Simulation summary

RuNbO4 [C2/m], (201) surface by r2SCAN -> work function Φ 4.98 eV
hexagonal ZrFe6Sn6 [P6/mmm], (0001) surface plane by r2SCAN -> work function Φ 4.77 eV
Sc6MgNi2 [Immm], (101) surface, no spin by r2SCAN -> work function Φ 3.57 eV
Hf2Zn3 [Cmcm], (170) surface by r2SCAN -> work function Φ 4.23 eV
orthorhombic Cu7S4 [Pnma], (1 1 2) surface plane by r2SCAN+rVV10 -> work function Φ 5.33 eV
PrTiN2 [Pmmn], (111) surface by r2SCAN -> work function Φ 2.77 eV
orthorhombic Hf3TiN4 [Cmmm], (0 2 1) surface plane by r2SCAN -> work function Φ 2.18 eV
ε-Ti2N [P42/mnm], (1 0 1) surface plane by r2SCAN -> work function Φ 3.03 eV
orthorhombic La2Ni4Zn5 [Fmmm], (0 1 0) surface plane, without spin polarization by r2SCAN -> work function Φ 2.75 eV
orthorhombic Ni5Ge [Cmme], (0 2 1) surface plane by r2SCAN -> work function Φ 4.68 eV
rhombohedral Zr2IrAl3 [R-3m], (11-23) surface plane by r2SCAN -> work function Φ 4.04 eV
cubic TaOs3 [Pm-3m], (1 1 0) surface plane by r2SCAN -> work function Φ 4.46 eV